| Crystal | Space group | Theory | Remark | Heat of formation [eV/atom] |
|---|---|---|---|---|
| GaAl4As3Sb2 | R3m | PBEsol | - | -0.27 |
| orthorhombic ZrSi₂CGe₂ | Imm2, orthorhombic | r2SCAN+rVV10 | doubtful: it includes the strain energy of another functional's geometry | 0.08 |
| rhombohedral NaPt₂S₃ | R-3m, rhombohedral | PBEsol | - | -0.65 |
| monoclinic InAlBP₃ | Cm, monoclinic | r2SCAN | - | -0.33 |
| tetragonal K₂TeO₄ | I4/mmm, tetragonal | LAK | doubtful: it includes the strain energy of another functional's geometry | -1.65 |
| trigonal Hf₄S₃Se₃Te₂ | P3m1, trigonal | r2SCAN | doubtful: it includes the strain energy of another functional's geometry | -1.50 |
| Ti3SSe5 | P3m1 | rev-vdW-DF2 | doubtful: it includes the strain energy of another functional's geometry | -1.22 |
| orthorhombic InB₄As₅ | Imm2, orthorhombic | LDA | doubtful: it includes the strain energy of another functional's geometry | 0.09 |
| trigonal Sn₂GeSSe₅ | P3m1, trigonal | r2SCAN+D3(BJ) | - | -0.34 |
| tetragonal LaCdAsO | P4/nmm, tetragonal | HSE06 | - | -1.93 |
| trigonal Ta₄NbTiC₃ | P3m1, trigonal | MACE-MPA-0 (machine-learned potential) | - | -0.62 |
| Pt4Ag | R-3m | r2SCAN | - | -0.01 |
| Lu2NbPO8 | P-42m | HSE06 | - | -3.15 |
| tetragonal AgPN₂ | I-42d, tetragonal | RPA@r2SCAN | - | -0.06 |
| rhombohedral Ge₂BiNbO₆ | R3, rhombohedral | PBEsol | doubtful: it includes the strain energy of another functional's geometry | -1.61 |
| NbTa2 | Fd-3m | rMS-RPBEl | - | 0.14 |
| monoclinic Na₂MgZrS₄ | P2/m, monoclinic | PBEsol | - | -1.49 |
| trigonal B₃P₂Sb | P3m1, trigonal | LDA | doubtful: it includes the strain energy of another functional's geometry | -0.03 |
| hexagonal AlNiP | P6₃/mmc, hexagonal | PBEsol | - | -0.34 |
| 1:2 ordered perovskite Ba₃CaTa₂O₉ | - | r2SCAN | - | -3.34 |
| rhombohedral HfInS₂ | R-3m, rhombohedral | r2SCAN | - | -1.32 |
| trigonal MgAl₂Si₂ | P-3m1, trigonal | r2SCAN-L | - | -0.02 |
| hexagonal TiPdAl | P6₃/mmc, hexagonal | OFR2 | - | -0.67 |
| trigonal Ga₂AlNP₂ | P3m1, trigonal | r2SCAN | - | -0.47 |